With HISS, we obtain for the (010) surface of RaCoN3 (C2/m) (8.9 Å film) a calculated smallest direct gap of 0.581 eV. With HSE06, we obtain for a neutral V_O center in alpha-UOF4 (36-atom cell) a calculated energy gap between occupied and unoccupied states of 0.080 eV, a total spin moment ms of the cell of 2 μB and a largest local spin magnetic moment μ_spin of 0.841 μB. Calculations on Ba2Sr8Mg (P4/mmm) with PBEsol yield a DOS near EF (about ±0.4 eV) of 1.555 states/eV per atom. With WC, we obtain for a neutral V_Cu center in LiCuAl2Se4 (I-42m) (32-atom cell) (remark: doubtful) a total spin moment ms of the cell of 0.022 μB and a largest local spin magnetic moment μ_spin of 0.004 μB. With AM05, we obtain for a Pt_Ni center in HfNbNiGe2 (C2/m) (1 in 6) a DOS near EF (about ±0.4 eV) of 0.501 states/eV per atom. With r2SCAN, we obtain for FeNi6Ge (P4/mmm) a unit-cell parameter a of 3.532 Å and a unit-cell edge length c of 7.041 Å. Calculations on the (110) surface of Sc3Ir2Zn (P4/mmm) (6.7 Å film) with r2SCAN yield a mean nearest-neighbor separation of 2.711 Å, a vertical distance between the film's topmost and bottommost nuclei of 4.692 Å and a minimum distance between any two atoms of 2.603 Å. Calculations on a neutral Cu_i center in InGa5P6 (P-4m2) (24-atom cell, from the pure elements) with PET-OMat-S (machine-learned potential) yield an E_f of 1.53 eV. With PBEsol, we obtain for ordered Al0.75Ga0.25PS3Se (P1) a conduction-band effective mass of 0.70 m₀. Calculations on the (100) surface of Ni7Cu3 (C2/m) (12.3 Å film) with HSE06 (remark: doubtful) yield a vacuum work function of 4.13 eV. Calculations on the (100) surface of ZrIrCu (Cmcm) (6.3 Å film) with r²SCAN+SOC yield a calculated band gap Eg of 0.00 eV. With r2SCAN, we obtain for a Fe_Pd center (site 1 of 4) in Pd20Te7 (R-3) (1 in 20) a unit-cell parameter a of 11.92 Å, a unit-cell edge length c of 11.30 Å, an average distance from the impurity site to the 10 nearest atoms of 2.757 Å and a relative change in volume per atom of -0.146 %. Calculations on an In_Ge center (site 3 of 3) in Ca2NbPt3Ge4 (C222) (1 in 12) with r2SCAN yield a substitution energy of 1.23 eV. Calculations on a neutral V_Sr center (3-fold site) in orthorhombic Sr2Si (24-atom cell, Sr-rich) with LAK (remark: doubtful: it includes the strain energy of another functional's geometry) yield an E_f of 2.65 eV. With PBEsol, we obtain for an Ir_Si center in TaSi2 (P3_112) (1 in 18) a DOS near EF (about ±0.4 eV) of 0.361 states/eV per atom. Calculations on a neutral Zr_Nb center in Zr3Nb2Ge3 (P6_3/mcm) (32-atom cell) with r2SCAN yield a DOS near EF (about ±0.4 eV) of 0.536 states/eV per atom.